{"compound": "Cs2GaF5", "space_group": "P4/mmm", "method": "r2SCAN", "E_form [eV atom⁻¹]": -3.05}
{"compound": "half-Heusler LiMgSb", "method": "HSE06", "E_form [eV atom⁻¹]": -0.68}
{"compound": "La3Sc", "space_group": "Pm-3m, No. 221", "method": "r2SCAN", "E_form [eV atom⁻¹]": 0.05}
{"compound": "AgScSe2", "space_group": "R3m", "method": "r2SCAN+rVV10", "E_form [eV atom⁻¹]": -1.26}
{"compound": "orthorhombic perovskite BiInO3", "space_group": "Pna21, No. 33", "method": "HSE06", "E_form [eV atom⁻¹]": -1.33}
{"compound": "Bi2ScGaO6", "space_group": "R3, No. 146", "method": "HSE06", "E_form [eV atom⁻¹]": -1.93}
{"compound": "Chevrel phase InMo6Se8", "space_group": "R-3, No. 148", "method": "r2SCAN", "E_form [eV atom⁻¹]": -0.58}
{"compound": "Hf3F11", "space_group": "C2, No. 5", "method": "r2SCAN", "E_form [eV atom⁻¹]": -3.90}
{"compound": "Ga2S3", "space_group": "C2/m, No. 12", "system": "spin-unpolarized", "experimental value": "Ga2S3 (Cc): formation enthalpy = -516.3 kJ/mol (298 K)", "method": "r2SCAN+rVV10", "E_form [eV atom⁻¹]": -0.74}
{"compound": "KSnBr3", "space_group": "R3c", "method": "r2SCAN+rVV10", "E_form [eV atom⁻¹]": -1.27}
{"compound": "BS2", "space_group": "P21/c, No. 14", "method": "r2SCAN", "E_form [eV atom⁻¹]": -0.46}
{"compound": "Na2SiTe4", "space_group": "P-1", "method": "r2SCAN", "E_form [eV atom⁻¹]": -0.56}